First-principles data

1. zinc blende Si0.5Ge0.5 (space group #216), vacancy-tin pair (VSi–SnGe), an ordered alloy, charge -1, spin 1/2, about Cs symmetry, nucleus: Si with 3 Ge at 2.39 to 2.45 Å and 1 Sn at 2.73 Å, 4.29 Å from the atom with the most spin, mean of 2 alike: DD-PBE0 on HSE06 geometries (remark: sensitive to the k-mesh) spin-up minus spin-down electron count in the atom's Voronoi cell 0.070 electrons
2. amorphous oxide with a metal composition of In:Ga:Zn = 1:3:2, O atom (bonded to 1 In and 2 Zn; 2.84 Å from the defect) at an O vacancy holding one H (charge +1; as H on metal; the missing O was bonded to 2 In, 1 Ga and 1 Zn; nearest metals In at 2.0 Å, Zn at 2.1 Å, In at 2.4 Å, Ga at 3.0 Å and Ga at 3.3 Å): LAK on r2SCAN geometries (remark: such values missed their lab check; a learned potential made the glass) ¹⁷O NMR quadrupolar coupling parameter C_Q 3.29 MHz
3. free-standing fluorite (Fm-3m) CeO2(110) slab with 8 cation layers, after adsorption of 2 HCl per 42 Å² on each of the two surfaces: r2SCAN+rVV10 (remark: not checked against measurements; sensitive to the arrangement of H) average bond length of H2O bonded to 1 cation on the surface with the higher vacuum level 2.50 angstrom, mean QTAIM charge of H2O bonded to 1 cation at the surface with the higher vacuum energy level 0.02 e
4. orthorhombic palladium monosilicide (space group #62), self-supporting film (orientation (010), thickness 0.69 nm), 4-monolayer film, J ∥ [001], 300 K: r2SCAN (remark: not checked against measurements) ballistic conductance divided by width (Gb/W) 3.36 G₀/nm, specific ballistic conductance Gb/A 0.377 ×10¹⁵ S/m², ballistic G/A as a fraction of the bulk value 0.825, ratio of electrical conductivity to that of the bulk for a common constant relaxation time 0.574
5. magnesium oxide, vacancy-gallium pair (VO–GaMg), charge 0, spin 1/2, about C4v symmetry, nucleus: Mg with 5 O at 2.06 to 2.11 Å, 4.03 Å from the atom with the most spin: r2SCAN on HSE06 geometries (remark: the isotropic part lacks core polarization) ²⁵Mg isotropic hyperfine coupling constant -43.9 MHz, b(²⁵Mg) = (A∥ − a)/2 -2.84 MHz
6. amorphous oxide with a metal composition of In:Ga:Zn = 2:3:1, O atom (bonded to 3 Ga; 3.96 Å from the defect) at interstitial H (charge +1; as a hydroxyl; nearest metals Ga at 2.3 Å, Zn at 2.5 Å, In at 2.6 Å, Ga at 3.0 Å and In at 3.2 Å): HSE06 on r2SCAN geometries (remark: such values missed their lab check; a learned potential made the glass) ¹⁷O NMR quadrupolar coupling parameter C_Q 5.42 MHz
7. hexagonal vanadium disilicide (space group #180), B at a vacancy trap on the Si sublattice, B coordinated by 5 Si and 5 V, vacancy formation energy included, B referenced to α-rhombohedral boron and removed Si to elemental Si: PBEsol on rescaled r2SCAN geometries (remark: not checked against measurements) E_sol (no ZPE) 1.42 eV
8. the gas-phase oxidative addition RhCl(CO) + HF → RhHClF(CO): transition-state theory with Eckart tunneling on ωB97M-V//ωB97X-D3(BJ) (remark: this method missed its lab check on rates; needs a change of spin, so may be far slower; another path, which needs no crossing of spins, may set the rate; may be far slower at low pressure) decadic logarithm of the fraction of reactive collisions for the singlet pathway in the infinite-pressure limit at 100 °C -11.8, decadic logarithm of the fraction of reactive collisions for the singlet pathway in the infinite-pressure limit at 200 °C -10.0, decadic logarithm of the fraction of reactive collisions for the singlet pathway in the infinite-pressure limit at 300 °C -8.8, decadic logarithm of the fraction of reactive collisions for the singlet pathway in the infinite-pressure limit at 400 °C -7.9
9. clean (100)-oriented TiN surface, surface Ti atom (bonded to 5 N, and to S of the adsorbate; level with the adsorbate-free surface's top heavy atom) beside intact adsorbed COS, adsorbed at an areal density of 0.86/nm²: r2SCAN ΔSCF on r2SCAN+rVV10 geometries (remark: its lab check passed, but had no case like this; its calibration, in a metal, may not carry over) Ti 2p3/2 binding energy (referenced to the Fermi level, calibrated to one measured line) 454.85 eV
10. ordered Hf0.5Zr0.5O2 (space group #7), scandium-nitrogen pair (ScHf–NO), polar orthorhombic phase, Hf and Zr in alternate (001) planes, charge +3, at a 3-fold site of O, C1 symmetry, local vibrational mode: the highest of 2: r2SCAN fraction of the mode's kinetic energy localized on the defect's N atom 0.61, fraction of the mode's kinetic energy on one O atom 1.35 Å from the defect N atom 0.23, fraction of the mode's kinetic energy on one O atom 1.37 Å from the defect N atom 0.16
11. hydroxylated α-cristobalite SiO2(101) (single silanols, 4.9 OH/nm²), band of the antisymmetric C-H stretch of CH3 bonded to C (8 modes per cell) at the reacting site after the step O-SiMe3* + [AlMe2(OiPr)]2 → O-Al2Me3(OiPr)2* + SiMe4 (earlier: SiMe3(NMe2) binds at O-H and loses NMe2 as HNMe2), 1.6 nm² per periodic cell: PBEsol (remark: not checked against measurements; the product may have lower forms) IR intensity per cell from the dynamic dipole normal to the surface 15 km/mol
12. rhombohedral YOF (space group R-3m), P on F's site: r2SCAN with HSE06 band edges (remark: an unsure finite-size correction; the host's gap may be too narrow) (+6/+4) level relative to the valence band maximum 1.97 eV
13. GeO2/Ge(001), O atom (bonded to 1 H at 0.96 Å and 1 Ge at 1.73 Å with an angle of 117°; bonded to the added H; 2.0 Å into the amorphous GeO2 from the interface) at interstitial H (charge -1; 2.6 Å into the amorphous GeO2 from the interface) in a stack: r2SCAN ΔSCF on HSE06 geometries (remark: atoms' shifts narrowly missed their lab check; one small model of the interface; atoms move off their sites; the H stays a proton, with its electrons on the stack's own atoms) O 1s BE shift (reference: mean peak position inside the amorphous GeO2, defect absent) 0.30 eV
14. Pt_5/TiO2(110) (rutile, clean surface), before reaction with the surface: r2SCAN+rVV10 (remark: this method missed its lab check; depends on the slab's thickness) E_upright/heaped − E_flat -0.67 eV
15. rutile SnO2 (space group P42/mnm), Al on Sn's site next to N on O's site, charge +4, C1 symmetry, local vibrational mode: the 5th highest of 6 found about its light atoms: r2SCAN (remark: the defect has a further local mode, which wasn't calculated; may lie within the host's longitudinal optical band) proportion of the vibrational mode's kinetic energy carried by an O neighbour 1.77 Å away from the Al of the defect (greater share of 2 such neighbours) 0.35, fraction of the mode's kinetic energy localized on the defect's Al atom 0.25, mode kinetic energy fraction on O at 1.77 Å from the defect Al atom (lower value of 2 such neighbors) 0.21, inclination to the c axis of the motion of the aluminum atom in the defect 3 deg
16. alpha-alumina (space group #167), gallium-carbon pair (GaAl–CO), charge +3, spin 1/2, about C1 symmetry, nucleus: O with 4 Al at 1.85 to 2.01 Å, 2.49 Å from the atom with the most spin: DD-PBE0 on HSE06 geometries ¹⁷O isotropic hyperfine coupling constant -18.7 MHz, anisotropic part b of the ¹⁷O hyperfine interaction (A∥ = a_iso + 2b) -7.22 MHz, e²qQ/h for ¹⁷O 2.83 MHz, spin-up minus spin-down electron count in the atom's Voronoi cell 0.042 electrons
17. ferroelectric orthorhombic hafnium oxide, vacancy-yttrium pair (VO–YHf), lowest-energy configuration for each charge state: r2SCAN (remark: not checked against measurements) lowest principal value of the force dipole tensor at defect charge q = -1, Fermi level at the top of the valence band (positive when it dilates the crystal) 4.2 eV, intermediate principal value of the elastic dipole tensor (positive = expansive) for charge state -1, Fermi level at the VBM 6.7 eV, largest principal value of the elastic dipole tensor in charge state -1 with the Fermi level at the VBM (positive for lattice expansion) 10.3 eV
18. the reaction RuF5* → RuF4* + F* on Al-terminated RuAl(100) precovered with 4.7 C2H5 per nm², 1.07 nm² cell: harmonic transition-state theory on RPBE//rev-vdW-DF2 (remark: the layer rearranges into a higher form than its reference, and a lower one may exist; it may split as it lands; may be too fast, as any rise to the separated fragments isn't counted) 200 °C forward rate constant, log10(k/s⁻¹) 5.3, 300 °C forward rate constant, log10(k/s⁻¹) 6.7, 400 °C forward rate constant, log10(k/s⁻¹) 7.7
19. gaseous CF3CH=CHF, name: (E)-1,3,3,3-tetrafluoropropene: binary-encounter-Bethe (BEB) theory on G0W0 levels//ωB97X-D3(BJ) (remark: not checked against measurements) ionization rate constant Kiz for Maxwellian electrons at Te = 2 eV 5.5e-17 m³/s, ionization rate constant Kiz for Maxwellian electrons at Te = 3 eV 6.5e-16 m³/s, ionization rate constant Kiz for Maxwellian electrons at Te = 5 eV 6.1e-15 m³/s, ionization rate constant Kiz for Maxwellian electrons at Te = 10 eV 4.5e-14 m³/s
20. zinc-blende InP (space group F-43m), S on P's site next to a vacancy of In, charge 0, spin 1, about Cs symmetry, nucleus: S with 3 In at 2.54 to 2.55 Å, part of the defect, 4.33 Å from the atom with the most spin: PBEsol on HSE06 geometries (remark: the ground state is unsure) CQ(³³S) 15.6 MHz, spin-up minus spin-down electron count in the atom's Voronoi cell 0.014 electrons
21. bare Rh(111) surface, band of the C-H stretch of CH3 bonded to two Rh (the lower in wavenumber of 2 such; one mode per cell) at the reacting site after the step AlMe3 → AlMe2* + Me*, 1.0 nm² per periodic cell: r2SCAN+rVV10 (remark: not checked against measurements; the product may have lower forms) IR intensity per cell from the dynamic dipole normal to the surface 1.0 km/mol
22. amorphous oxide with a metal composition of In:Ga:Zn = 1:2:1, Zn atom (bonded to 4 O; 3.34 Å from the defect) at an O vacancy holding two H (charge +2; as one H on metal and a hydroxyl; the missing O was bonded to 1 In, 1 Ga and 1 Zn; nearest metals Zn at 1.9 Å, Ga at 2.1 Å, In at 2.9 Å, Ga at 3.3 Å and Ga at 3.3 Å): r2SCAN (remark: not checked against measurements; a learned potential made the glass; without the cell's charged background, about 0.2 eV higher per unit of positive charge; with the core hole its sign may differ) initial-state Zn 1s core-level binding energy shift relative to the Zn average in the defect-free film 0.31 eV, defect-induced initial-state shift in the Zn 1s binding energy of the same atom 0.99 eV
23. clean Cu(111) + 9.1 Cl/nm², recoil ejection of Cu from the surface, Cu launched straight out along the surface normal, E_recoil = 7.485 eV, 9×Cu-Cu + 3×Cu-Cl bonds, 1.60 Å under the highest atom, A = 0.66 nm², T = 0 K, one run: r2SCAN molecular dynamics Cu rise (t = 87.12 fs) 3.54 angstrom, Cu rise (t = 105.53 fs) 4.08 angstrom, Cu rise (t = 123.95 fs) 4.52 angstrom, Cu rise (t = 150.29 fs) 5.03 angstrom, Cu rise (t = 181.55 fs) 5.52 angstrom
24. amorphous Ga-Zn-O with Ga:Zn = 1:1, H atom (neighbours Zn at 1.68 Å (which has 4 O), Zn at 1.73 Å (4 O); nearest O at 2.52 and 2.59 Å) at interstitial H (charge -1; as H on metal; nearest metals Zn at 1.7 Å, Zn at 1.7 Å, Ga at 2.6 Å, Ga at 3.0 Å and Zn at 3.4 Å): r2SCAN (remark: such values missed their lab check, which had only other elements; a learned potential made the glass; the structure isn't a minimum in HSE06; usually not the lowest form at this charge; the sign means little, as η is near 1) ²H NMR quadrupolar coupling parameter C_Q -0.036 MHz, asymmetry ηQ of the quadrupole coupling tensor 0.94